* gaseous CdMe, name: methylcadmium: binary-encounter-Bethe (BEB) theory on G0W0 levels//ωB97X-D3(BJ) (remark: not checked against measurements) electron-impact ionization rate coefficient (Maxwellian electrons, kT = 2 eV) 7.4e-16 m³/s, electron-impact ionization rate coefficient (Maxwellian electrons, kT = 3 eV) 3.7e-15 m³/s, electron-impact ionization rate coefficient (Maxwellian electrons, kT = 5 eV) 1.7e-14 m³/s, electron-impact ionization rate coefficient (Maxwellian electrons, kT = 10 eV) 7e-14 m³/s
* amorphous Al2O3 with an areal OH density of 7.2 groups/nm², reaction O-H* + Si2Cl6 → O-Si(SiCl3)Cl2* + HCl (first ligand exchange; SiCl3 = trichlorosilyl), slab model with a 1.11 nm² lateral cell: r2SCAN+rVV10 (remark: one patch of a glass that a learned potential made; other bonds change too) H-Cl distance at the transition state (a bond that the reaction forms) 1.74 Å, Si-O distance at the transition state (a bond that the reaction forms) 1.67 Å, O-H distance at the transition state (a bond that the reaction breaks) 1.07 Å, Si-Cl distance at the transition state (a bond that the reaction breaks) 2.75 Å, lower bound on the transition state's imaginary frequency 114 cm-1
* interstitial H near the interface of HfO2/SiO2 on Si(001), a-SiO2, 0.5 Å from interface 4 (bottom Si(001) face against SiO2), 1 O neighbours for q = +1, 1 Si neighbours for q = -1: HSE06 (remark: one site in one model; its rebonding leaves an atom further out short of a bond; this method missed its lab check) isotropic Si-29 hyperfine coupling of the atom with the most spin (charge state 0) -230.7 MHz
* amorphous mixed oxide of indium, gallium and zinc in the atomic proportions 4:1:1, O atom (bonded to 4 In; 2.59 Å from the defect) at an O vacancy (charge +2; the missing O was bonded to 3 In and 2 Zn; nearest metals In at 2.3 Å, Zn at 2.5 Å, In at 2.5 Å, Zn at 2.5 Å and In at 2.6 Å): HSE06 on r2SCAN geometries (remark: such values missed their lab check; a learned potential made the glass; includes a lasting rearrangement of the glass) quadrupole coupling C_Q of ¹⁷O 3.85 MHz
* N2H4(ads) → NH2NH(ads) + H(ads) on Mo(321) at a PhEt precoverage of 1.2 nm⁻², 1.67 nm² cell, PhEt: ethylbenzene: optB88-vdW//rev-vdW-DF2 (remark: the same calculation in rev-vdW-DF2 missed its lab check on clean surfaces' barriers) activation barrier from the adsorbed reactant 0.60 eV, reverse activation barrier from the separately adsorbed products 1.80 eV
* pristine monoclinic ZrO2(001), etch step *Zr + *OH + HCl(g) → *Zr-Cl + H2O(g) (HCl turning OH into H2O; once the site has reacted with 1 HCl), simulation box with 1.07 nm² in-plane area: transition-state theory on rev-vdW-DF2//r2SCAN+rVV10 (remark: not checked against measurements; a lower path may exist; the reference surface relaxed to a lower form; the surface is metastable, as it has a lower form; this method's largest rise lies between other states) log10 of the rate constant of crossing the barrier in s⁻¹ (from the adsorbed state, 25 °C) 6.9, log10 of the rate constant of crossing the barrier in s⁻¹ (from the adsorbed state, 250 °C) 9.0, log10 of the rate constant of crossing the barrier in s⁻¹ (from the adsorbed state, 600 °C) 10.1
* clean β-Ga2O3(010) surface, surface Ga atom (bonded to 3 O, and to C of the adsorbate; 0.1 Å above the adsorbate-free surface's top heavy atom) beside reacted GaMe3 (split into C2H6Ga (on O) and CH3 (on Ga)), coverage 0.73 × 10¹⁴ cm⁻²: r2SCAN ΔSCF on r2SCAN+rVV10 geometries (remark: its lab check passed, but had no case like this; the surface is metastable, as it has a lower form; other products may be lower) core-level Ga 2p3/2 binding-energy shift (relative to the substrate's own line) -0.47 eV, initial-state part of the Ga 2p3/2 shift (relative to the substrate's own line) -0.34 eV, final-state (screening) part of the Ga 2p3/2 shift (relative to the substrate's own line) -0.13 eV
* polar orthorhombic (Pca21) HfO2 with Ba on 6.25% of the cation sites and compensating vacancies on 3.12% of the O sites, (001) film at -2% biaxial strain, one quasi-random Hf30Ba2O62 cell: r2SCAN (remark: not checked against measurements) lattice constant a 5.189 Å, lattice constant b 4.929 Å, lattice constant c 5.186 Å